| compound | case | method | remark | log₁₀ of the forward rate constant k_f (s⁻¹) at 200 °C | log₁₀ of the forward rate constant k_f (s⁻¹) at 300 °C | log₁₀ of the forward rate constant k_f (s⁻¹) at 400 °C |
|---|---|---|---|---|---|---|
| the reaction CH3CH2I* → CH3CHI* + H* on Rh(111) precovered with 3.0 CH2CHCH2 per nm² | 1.01 nm² cell | harmonic transition-state theory on rev-vdW-DF2 | this method missed its lab check on clean surfaces' barriers; the barrier may be too high, as the path starts above the reactants' lowest state | 2.9 | 4.5 | 5.7 |